First-principles data

Task: estimate the r2SCAN+rVV10 result for a free-standing (112) film of 8 cation layers cut from tetragonal (P42/nmc) HfO2 (indexed on a 3.6 × 3.6 × 5.2 Å cell, with 3 H2O taken up on each face per 36 Å² cell) (remark: not checked against measurements; it may have no barrier to the lower form; only metastable).
Answer: separation of cation layers 1 and 2 (layer 1 outermost, mean of the two faces) 1.661 Å, separation of cation layers 2 and 3 (layer 1 outermost, mean of the two faces) 1.945 Å, separation of cation layers 3 and 4 (layer 1 outermost, mean of the two faces) 1.772 Å and separation of cation layers 4 and 5 (layer 1 outermost, mean of the two faces) 1.861 Å

Q: What does r2SCAN+rVV10 give for a free-standing (-101) film of 8 cation layers cut from monoclinic (P21/c) ZrO2 (1×2 cell, bare) (remark: not checked against measurements)?
A: The separation of cation layers 1 and 2 (layer 1 outermost, mean of the two faces) is 1.739 Å, the separation of cation layers 2 and 3 (layer 1 outermost, mean of the two faces) is 1.867 Å, the separation of cation layers 3 and 4 (layer 1 outermost, mean of the two faces) is 2.008 Å and the separation of cation layers 4 and 5 (layer 1 outermost, mean of the two faces) is 1.912 Å.

Task: estimate the r2SCAN+rVV10 result for a Pca2_1 Hf0.5Zr0.5O2 (101) slab in vacuum (8 cation layers) (polar axis [001], Hf planes alternating with Zr planes, adsorbed Cl⁻ (positive face) and H⁺ (negative face), each at a coverage of 1 per 37 Å²) (remark: not checked against measurements).
Answer: interlayer separation Δz between cation planes 1 and 2 (plane 1 at the positive polar surface) 1.633 Å, interlayer separation Δz between cation planes 2 and 3 (plane 1 at the positive polar surface) 1.885 Å, interlayer separation Δz between cation planes 3 and 4 (plane 1 at the positive polar surface) 1.758 Å, interlayer separation Δz between cation planes 4 and 5 (plane 1 at the positive polar surface) 1.863 Å, interlayer separation Δz between cation planes 5 and 6 (plane 1 at the positive polar surface) 1.776 Å and interlayer separation Δz between cation planes 6 and 7 (plane 1 at the positive polar surface) 1.909 Å